Computed values

K$_{2}$CdO$_{2}$ (Pbcn) by HSE06 => calculated band gap 2.78 eV
CuPt-ordered Ga$_{0.5}$Al$_{0.5}$As by DD-RSH-CAM with spin-orbit coupling => calculated band gap 1.81 eV